Computed values

- Rb3CrBr6 [I4/mmm]: r2SCAN magnetic moment per atom 0.30 μB per atom